{"formula": "thermal ALD of Ni2Si on Ni-terminated δ-Ni2Si(100) (axes b < a < c) from Ni(tmeda)Cl2, then SiH4", "case": "doses: 10 Pa for 2 s then 100 Pa for 10 s, with 5 s purges, tmeda: tetramethylethylenediamine", "xc": "a mean-field microkinetic model on rev-vdW-DF2 (worse than guessing on published processes)", "remark": "this model missed its lab check; growth from the precursor alone may be false; the model has no sink for the precursor's carbon, so any that stays limits growth; some by-products' volatility is assumed; saturation is unsure, as dense layers rebuild the surface; by-products leave only because the model's crowding weakens their binding; self-limited growth, off the film's composition; the amount may depend on the film's assumed reach", "net Ni GPC at 100 °C [atoms/nm²]": 21, "net Si GPC at 100 °C [atoms/nm²]": 42, "net Ni GPC at 200 °C [atoms/nm²]": 28, "net Si GPC at 200 °C [atoms/nm²]": 56}
{"formula": "three-step thermal ALD of NiSi2 with Ni(CO)4, SiCl4 and H2 pulses, in that order, on Si-terminated NiSi2(111)", "case": "doses: 10 Pa for 2 s then 100 Pa for 10 s then 100 Pa for 10 s, with 5 s purges", "xc": "a mean-field microkinetic model on r2SCAN+rVV10//rev-vdW-DF2 (worse than guessing on published processes)", "remark": "this model missed its lab check; growth from the precursor alone may be false; the model has no sink for the precursor's carbon, so any that stays limits growth; saturation is unsure, as dense layers rebuild the surface; no growth of NiSi2; that may be false, as this functional puts deposition too far uphill; not yet steady", "net Ni GPC at 200 °C [atoms/nm²]": 0.030, "net Si GPC at 200 °C [atoms/nm²]": 0.00}
{"formula": "thermal ALD, film: NiSi, starting surface: NiSi(111), mixed Ni/Si termination, pulse sequence: Ni(PF3)4, SiCl4, H2", "case": "doses: 10 Pa for 2 s then 100 Pa for 10 s then 100 Pa for 10 s, with 5 s purges", "xc": "a mean-field microkinetic model on rev-vdW-DF2 (worse than guessing on published processes)", "remark": "this model missed its lab check; no growth of NiSi; that may be false, as this functional puts deposition too far uphill", "net Ni GPC at 100 °C [atoms/nm²]": 0.00, "net Si GPC at 100 °C [atoms/nm²]": 0.00}